Simulation summary

According to HSE, strontium calcium hafnium oxide (SrCaHf2O6) [Pmc2_1, no. 26] has an optical permittivity ε_opt of 3.87, a n of 1.97, a Δn of 0.008, a below-gap reflectance of 0.106 and an electronic contribution to the polarizability of 15.4 Å³ per formula unit.
According to HSE, strontium zinc fluoride (Sr2ZnF6) [Cmce, no. 64] has an optical permittivity ε_opt of 2.23, a n of 1.49, a Δn of 0.021, a below-gap reflectance of 0.039 and an electronic contribution to the polarizability of 8.73 Å³ per formula unit.